Computed values

With PBEsol ΔSCF on HSE06+D3(BJ) geometries, we obtain for an S atom (bonded to 3 W at 2.37 Å; 3.2 Å from the defect's centre; 1.4 Å into the monolayer WS2 from the other interface) at an S vacancy (charge 0; 1.5 Å into the monolayer WS2 from the interface) in a stack of a-HfO2 on monolayer WS2 (remark: atoms' shifts narrowly missed their lab check; one small model of the interface) a S 2p CLS referenced to the mean line inside the monolayer WS2 without the defect of -0.13 eV, an initial-state part of the S 2p shift (relative to the mean line inside the monolayer WS2 without the defect) of -0.14 eV and a final-state (screening) part of the S 2p shift (relative to the mean line inside the monolayer WS2 without the defect) of 0.01 eV.